Simulation summary

* 4H-SiC in P63mc, Ge on Si's site next to O on C's site, 4H polytype, charge +2, C3v symmetry, atom: the defect's O, with 3 Si and 1 Ge as neighbours: r2SCAN largest eigenvalue of the on-site force-constant matrix (all other atoms held fixed) 9.93 eV/Å², intermediate principal value of the onsite force-constant tensor Φii (all other atoms clamped) 9.75 eV/Å², lowest eigenvalue of the single-atom Hessian (all other atoms frozen) 9.29 eV/Å²
* Co(0001) with no preadsorbed species, band of the S-C stretch of CH2 bonded to C and S (mixed with the skeletal bend at CH2 bonded to C and S; one mode per cell) at the reacting site after the step EtSH → SEt* + H* (EtSH dissociates at a bond to H), supercell cross-section 0.8 nm²: PBEsol (remark: such values missed their lab check in r2SCAN+rVV10; the product may have lower forms) harmonic vibrational frequency 624 cm-1